Calculated properties

Formula	Symmetry	Theory	Remark	Formation energy [eV per atom]
SnHfS2Se2	C2	PET-OMat-S (machine-learned potential)	-	-0.71
Ag3Li3NAs	P3m1	DFT-PBE	-	0.05
Ru5Nb4Ti	P4/mmm	PET-OMat-S (machine-learned potential)	-	-0.28
Ga2InAs2Sb	I-4m2	DFT-PBEsol	-	-0.18
AlIrTh	P-62m	DFT-r2SCAN	-	-1.03
Ni4LaGd	F-43m	DFT-PBEsol	-	-0.38
ordered BiSI0.5Cl0.5	Pmn21	DFT (LDA)	doubtful: it includes the strain energy of another functional's geometry	-0.72
CuGaO2	P3m1	DFT-r2SCAN	doubtful: it includes the strain energy of another functional's geometry	-1.16